reaction TiI* → Ti* + I* on Si-terminated C54-TiSi2(111) precovered with 8.8 Si per nm², supercell area of 1.36 nm²; optB88-vdW//rev-vdW-DF2 (remark: the same calculation in rev-vdW-DF2 missed its lab check on clean surfaces' barriers; no saddle was found on the path); energy barrier of the proposed pathway from the adsorbed reactant 0.92 eV; highest energy on the proposed pathway, referenced to products adsorbed on separate slabs 0.12 eV; change in peak energy of the proposed reaction pathway from the clean surface, both referenced to the gas phase 0.00 eV
MeNH2 adsorbed on amorphous Al2O3 with 7.2 OH per nm², coverage 0.90 × 10¹⁴ cm⁻², molecular state; HSE06-D3//r²SCAN+rVV10 (remark: not checked against measurements; one small patch, and a learned potential made the glass; the surface is metastable, as it has a lower form); binding energy to the surface (negative if bound) -1.39 eV